| compound | symmetry | case | method | remark | result |
|---|---|---|---|---|---|
| Mg solute at the Σ5 (310)[001] STGB in bcc Mo | - | substituting for Mo, 6.37 solute atoms per nm² | r2SCAN | the solute changed the boundary's structure | minimum Mg–Mo separation 2.82 Å; d_min(Mg-Mg) 3.15 Å; Bader charge on the magnesium solute 1.53 e; increase in normal expansion over the pure, solute-free grain boundary 0.13 Å |
| α-quartz SiO2 | P3_221 | (P_Si–F_O) defect complex, charge +1, spin 1/2, about C1 symmetry, nucleus: O with 2 Si at 1.62 Å, 2.77 Å from the atom with the most spin | r2SCAN on HSE06 geometries | this charge is never the stable one; in a test radical the isotropic part was over 25% off the all-electron value | isotropic ¹⁷O hyperfine constant A_iso -66.9 MHz; b(¹⁷O) in A∥ = a + 2b -11.5 MHz |
| a free-standing (110) film of 5 cation layers cut from polar orthorhombic (Pmn21) HfO2 | - | indexed on a 3.4 × 5.1 × 3.8 Å cell, bare | r2SCAN+rVV10 | not checked against measurements | mean cation q_Bader (cation layer 1 from the surface, two-face average) 2.64 e; mean cation q_Bader (cation layer 2 from the surface, two-face average) 2.66 e; mean cation q_Bader (cation layer 3 from the surface, two-face average) 2.66 e |
| a-SiC:H (42 at.% H, Si40C44H60) | - | reaction Si-H + H2O → Si-OH + H2 of one molecule with one Si-H bond, at one 1.48 Å bond picked as typical, with the attacked Si bonded to H at 1.48, C at 1.92, C at 1.93 and C at 2.03 Å, and the leaving H to 1 Si | r2SCAN+rVV10 | the glass is a bond-switching model | ΔZPE of the pre-reaction complex (vs. free molecule + bare glass) 0.08 eV; ZPE correction to the TS energy (relative to the gas-phase molecule and the empty glass) -0.03 eV; ZPE-corrected minus uncorrected reaction energy (relative to the free gas and the empty glass, by-product released to the gas phase) -0.15 eV |
| amorphous Al2O3 bearing 7.2 fluorine atoms per square nanometer | - | intact adsorbed SiMe3(NMe2), coverage 0.90 per nm² | r2SCAN on r2SCAN+rVV10 geometries | one small patch, and a learned potential made the glass; the surface is metastable, as it has a lower form; a bond of the surface opens | adsorbate-induced vacuum level shift relative to the adsorbate-free surface -1.43 eV |
| adatom of calcium on the R-3m CaSi2(0001) surface with silicon as the topmost layer | - | ideal cut, lowest-energy termination | PBEsol | the same calculation in r2SCAN missed its lab check on pure metals' adatoms; this ideal face wouldn't be stable in equilibrium | barrier height for migration 0.37 eV; total activation energy of diffusion (E_form + E_mig), stoichiometric crystal at 300 °C 0.57 eV |
| an extra Co atom in amorphous Al2O3 | - | charge +2, mean over cells | HSE06 on r2SCAN geometries | not checked against measurements; a learned potential made the glass | barrier for 10 Å migration out of its deepest site 2.81 eV |
| CsHg2 | Imma | r2SCAN structure, axes a < b < c | r2SCAN + SOC + Boltzmann transport with a constant mean free path | the same calculation in r2SCAN missed its lab check | n_H(295 K) from the magnitude of the mean Hall coefficient 4.35 ×10²² cm⁻³; carrier Hall mobility normalised to a mean free path of 1 nm at 295 K 0.428 cm²/Vs |
| cubic Dy2O3 | - | B_i | DD-RSH-CAM | - | nearest-neighbour distance d_NN of B (neighbour: O), charge +3 1.36 Å; nearest-neighbour distance d_NN of B (neighbour: O), charge +2 1.35 Å; nearest-neighbour distance d_NN of B (neighbour: O), charge +1 1.39 Å; nearest-neighbour distance d_NN of B (neighbour: O), charge 0 1.48 Å; nearest-neighbour distance d_NN of B (neighbour: O), charge -1 1.55 Å |
| SiH3SiHSiH3* dissociation into SiH3SiH* and SiH3* on the Co/Si-terminated CoSi(100) surface | - | - | RPBE//rev-vdW-DF2 | not checked against measurements | energy of reaction with all species adsorbed separately 0.40 eV |
| near-interface Si dangling bond (back bonds: 2 Si, 1 O) in SiO2 on Si(001) | - | 1.2 Å into the Si from interface 1, total charge 0, reaction: Si• + HCl → Si-Cl + H | LC-ωPBE | one path at one site in one model; the released atom ends up bonded, not free; an end point may not be fully relaxed; the path dips below its end; not checked against measurements | energy of the final state with respect to the neutral dangling bond plus free HCl -0.30 eV |
| clean (100) surface of TiN | - | Cl atom (bonded to Si, and to Ti of the surface; Cl-Si 2.24 Å, Cl-surface Ti 2.62 Å; one of 2 alike) of intact adsorbed Si2Cl6, coverage 0.86 per nm² | PBEsol ΔSCF on r2SCAN+rVV10 geometries | its lab check passed, but had no case like this; partly dissociated, with a bond stretched by over 18% | Cl 2p3/2 BE (vs. E_F, one-point calibration to experiment) 199.34 eV |
| low-density a-InGaZnO4 (ρ = 5.53 g/cm³) | - | Zn atom (bonded to 4 O; 3.26 Å from the defect) at an O vacancy (charge 0; the missing O was bonded to 2 In and 1 Ga; nearest metals Ga at 1.8 Å, In at 1.8 Å, In at 2.7 Å, Ga at 2.9 Å and Zn at 3.3 Å) | HSE06 on r2SCAN geometries | such values missed their lab check; a learned potential made the glass | electric quadrupole interaction constant C_Q(⁶⁷Zn) 22.0 MHz |
| amorphous In-Ga-Zn-O (In:Ga:Zn = 5:1:3) | - | Zn atom (bonded to 4 O; 2.80 Å from the defect) at interstitial H (charge -1; as H on metal; nearest metals In at 1.8 Å, Ga at 2.0 Å, Ga at 2.6 Å, Zn at 2.8 Å and In at 3.4 Å) | LAK on r2SCAN geometries | such values missed their lab check; a learned potential made the glass; usually not the lowest form at this charge | electric quadrupole interaction constant C_Q(⁶⁷Zn) 33.6 MHz |
| Y-substituted wurtzite GaN (33.3% cation-site substitution) | - | (0001) film at +3% biaxial strain, one quasi-random Ga32Y16N48 cell | r2SCAN+rVV10 | not checked against measurements | low-frequency dielectric constant for E ⊥ c, clamped cell 12.72; κ_33 (static, fixed strain) 16.81 |
| amorphous Si2N2O | - | reaction Si-O + NH3 → Si-NH2 + H-O of one molecule with one Si-O bond, at one 1.61 Å bond picked as typical, with the attacked Si bonded to 1 O and 3 N, and the leaving O to 2 Si at an angle of 163° to the bond | PBE0-D3(BJ) on r2SCAN+rVV10 geometries | a learned potential made the glass | calculated electronic gap of the cell at k = 0 before the gas molecule enters 5.38 eV; calculated Γ-point band gap of the supercell in the pre-reaction complex 5.39 eV; calculated E_g (supercell, Γ, product state) 5.27 eV |